Simulation summary

formula & case & method & remark & result \\
\hline
ring-closed C(C(C)(CH$_3$))CCC(CH$_2$)CHCH adsorbed on ruthenium (0001) & - & rev-vdW-DF2 & this method missed its lab check & formation energy (against CH4(g) and H2(g)) 8.91 eV \\
chlorine interstitial (Cl_i) in low-density amorphous InGaZnO$_4$, density 4.75 g/cc & where at charge -1 it settles as chloride, Cl forming a 2.60 Å bond to Zn and a 2.65 Å bond to In, Fermi level at the bottom of the conduction band, ½Cl$_2$ as the reference state & HSE06 & a learned potential made the glass; not checked against measurements; one site in one model & formation energy (charge -1) -1.35 eV \\
Ir(C$_2$H$_4$)$_2$/Ir(211) & - & RPBE//rev-vdW-DF2 & the same calculation in rev-vdW-DF2 missed its lab check & formation energy (against Ir(s), CH4(g) and H2(g)) 3.41 eV \\
BH2 adsorbed on Rh(111) precovered with 6.0 Cl per nm² & 1.01 nm² cell & rev-vdW-DF2 & this method missed its lab check on clean surfaces & formation energy (against BH3(g) and H2(g)) -2.01 eV; change in adsorption energy from the clean surface (positive if weaker) 0.28 eV \\
Mo(N(CH$_3$)$_2$) moiety bound to the (110) face of elemental molybdenum & - & RPBE//rev-vdW-DF2 & the same calculation in rev-vdW-DF2 missed its lab check & formation energy (against Mo(s), CH4(g), NH3(g) and H2(g)) 2.88 eV \\
fluorine-on-oxygen substitutional defect in Ga$_2$O$_3$ (amorphous) & O site originally coordinated by three Ga at 1.85, 1.85 and 1.96 Å, Fermi level at the CBM, relative to ½F$_2$ and ½O$_2$ & DD-PBE0 & a learned potential made the glass; not checked against measurements; one site in one model; the ion has left its site, so it's more like an interstitial near a neutral vacancy & formation energy (charge -1) -0.99 eV \\
F on O's site in amorphous In-Ga-Zn oxide (In:Ga:Zn = 1:1:4) & at an O site originally bonded to Zn at 1.91 Å, Zn at 1.95 Å, Zn at 1.96 Å, In at 2.18 Å, Fermi level at the conduction band minimum, against ½F2 and ½O2 & HSE06 & a learned potential made the glass; not checked against measurements; one site in one model & formation energy (charge +1) -0.94 eV \\